Calculated properties

Compound & Space group & Case & Theory & Result \\
\hline
CrRh$_4$CoAl$_2$ & P4/mmm, #123 & - & PBEsol & DOS within ~0.2 eV of E$_F$ 1.070 states/eV per atom; spin polarization near the Fermi level -10.37 %; maximum atom-resolved spin moment 2.383 μ_B; E$_{MCA}$ (positive: easy axis, negative: easy plane) -0.074 meV per atom; E$_{MCA}$/V (easy axis positive) -0.906 MJ/m³; μ$_{orb}$ of the most magnetic element 0.008 μ_B \\
CuScSe$_2$ & P3m1, #156 & - & PET-OMAD-S+D3(BJ) (machine-learned potential) & atomic volume 19.4 Å3/atom \\
NbCo6Al5 & Cmmm & - & SevenNet-l3i5 (machine-learned potential) & lowest optical phonon frequency at Γ (imaginary shown as negative) 118.3 cm-1 \\
TaNb$_2$Cu$_2$Al$_7$ & Cm, #8 & - & PBEsol & atomic volume 15.2 Å3/atom \\
Ba2SrO3 & C2/m & C2 order & r2SCAN & atomic volume 19.9 Å3/atom \\
Sr$_2$IrPtSi$_2$ & P$\bar{4}$m2, #115 & +5.4% [100]/[001] shear strain & mBEEF & computed band gap 0.00 eV \\
Y$_3$In$_4$Al$_2$ & C2/m, #12 & - & PET-OMat-S (machine-learned potential) & lowest optical phonon frequency at Γ (imaginary shown as negative) 47.75 cm-1 \\
YScGaN3 & Imm2 & at 10 GPa & LAK & electron effective mass 0.40 m_e \\